Computed values

Ga2MgGeN4 in I-42m, Pd_{i}; the study of a defect (r2SCAN, against HSE06's band edges); formation energy of the defect with the Fermi level at mid-gap, under growth conditions that favour it 6.29 eV; energy to form the interstitial from its elemental reservoir at a mid-gap Fermi level 5.26 eV
SnBeAg2Te4 in I-42m, Ar_{i}; r2SCAN+rVV10 (remark: with the framework broken); binding energy of an extra argon atom to the host lattice -2.03 eV
KNa3Al4Te6 in C2/m, (10-1) surface; r2SCAN+rVV10; specific surface energy 0.40 J m⁻²
PtFe4 in I4/m, (100) surface; RPBE; oxygen adsorption energy calculated with the RPBE functional -0.774 eV
OsNa2O5 in P21/c; r2SCAN; calculated density 5.16 g/cm³; formation energy with respect to competing phases -31 meV/atom; E_coh 4.47 eV atom⁻¹
MoRuP in Pnma; r2SCAN+rVV10; formation enthalpy -0.58 eV atom⁻¹
Cu4MgY in F-43m, (110) surface; r2SCAN; specific surface energy 1.55 J m⁻²
Ta9Co2S6 in P-62m; r2SCAN+rVV10; modulus of rigidity 65 GPa; Young's modulus (Y) 170 GPa
InB3O6 in Ibam; r2SCAN; calculated density 4.37 g/cm³; formation energy with respect to competing phases 95 meV/atom; E_coh 6.09 eV atom⁻¹
Ge2As2Se5 in P-3m1, Hg_{As}; a hydrogen-like model (on r2SCAN+rVV10's band mass) (remark: a hydrogen-like estimate); acceptor CTL w.r.t. VBM 0.00 eV; trap depth of the deepest defect level, relative to the nearest band edge 0.00 eV
TaTi15S32 in R-3m; r2SCAN; modulus of rigidity 35 GPa; Young's modulus (Y) 86 GPa
TiU8Sb8Te7 in I4mm; r2SCAN+rVV10 (remark: the magnetic order is undecided); magnetic moment per atom 1.13 μ_B/atom
Tb3NiSi2 in Pnma; r2SCAN; E_form of the lowest-energy stoichiometric antisite pair 1.27 eV
beta1-trinickel silicide; RPA on RPBE's orbitals, for r2SCAN's lowest face; E_surf (RPA) 2.33 J m⁻²
Y2OS2 in P21/c, (011) surface; r2SCAN; specific surface energy 0.83 J m⁻²
La2Sb in I4/mmm, (001) surface; r2SCAN; electron work function 2.29 eV
In16BAs15 in I-43m; r2SCAN+rVV10; calculated density 5.62 g/cm³; formation energy with respect to competing phases 86 meV/atom; E_coh 3.21 eV atom⁻¹; electronic density of states at the Fermi level N(E_F) 0.22 per eV per atom
monoclinic gadolinium molybdate; r2SCAN+U; formation enthalpy -2.60 eV atom⁻¹
In2AsP in P-4m2; r2SCAN+rVV10; calculated VBM–CBM gap 0.57 eV
In3MgSc5 in P63/mcm; r2SCAN; magnetic moment per atom 0.17 μ_B/atom
SbTe2Se6 in C2/m, (20-1) surface; r2SCAN+rVV10; specific surface energy 0.17 J m⁻²
tin (Sn) in F-43m, spin polarization neglected; r2SCAN+rVV10; calculated density 5.72 g/cm³; E_coh 3.43 eV atom⁻¹; electronic density of states at the Fermi level N(E_F) 0.244 per eV per atom [experiment: Sn (I41/amd): cohesive energy 3.12 eV per atom (0 K); Sn (white tin, I41/amd): density 7.29 g/cm³ (288 K)]
Dy4Ni3Ga in Pmm2, (001) surface; RPA, on RPBE's structures; CO adsorption energy (RPA) -1.58 eV
AlGa7O12 in P-1, Cl_{i}; r2SCAN, against HSE06's band edges; donor ionization energy 1.59 eV; acceptor CTL w.r.t. VBM 2.79 eV; trap depth of the deepest defect level, relative to the nearest band edge 1.59 eV